PBEsol predicts that a two-dimensional (2D) nanosheet of W$_{2}$MoS$_{6}$ in Cm (1L) has a CBM depth below vacuum of 3.85 eV.

PBEsol gives CsKNaAlH$_{6}$ in F-43m a m$_{h}$* (harmonic average over directions) of 0.956 m0, a VRH shear modulus G of 20.74 GPa, a Hill-averaged Young's modulus of 49.78 GPa, a max. Γ phonon freq. (computed cell) of 1466 cm-1, a ΔE$_{mix}$ vs. Fm-3m Cs$_{2}$NaAlH$_{6}$ and Fm-3m K$_{2}$NaAlH$_{6}$ of 8.526 meV atom⁻¹ and a Poisson's ratio (Hill) of 0.200.

HSE06 gives the point defect V$_{Se}^{0}$ (site 4 of 4) in Sn$_{3}$S$_{2}$Se$_{4}$ in P3m1 (calculated in a cell of 36 atoms) a calculated widest band gap in the vicinity of the Fermi level of 0.678 eV and a calculated ε(lowest unoccupied) − ε(highest occupied) of 0.678 eV.

PBE gives the point defect P$_{O}$ in Li$_{8}$S$_{3}$O in Pm-3m (sublattice concentration 1/4) a substitution energy of 4.17 eV.

PBE predicts that the (100) surface of WMoSi4 in C2/m (15.7 Å film) has a surface energy per unit area of 2.39 J/m².

HSE06@PBE gives MgCdO$_{2}$(110) in P4/mmm (6.9 Å thick layer) an ionization potential (IP) of 5.39 eV.

LDA predicts that Mg$_{2}$CdHg$_{2}$S$_{5}$ in I-4m2 has an average electron effective mass of 0.13 m0.

LAK predicts that SrMgHfTiO$_{6}$ in Pmmm (remark: doubtful) has a m$_{h}$* (harmonic average over directions) of 1.389 m0.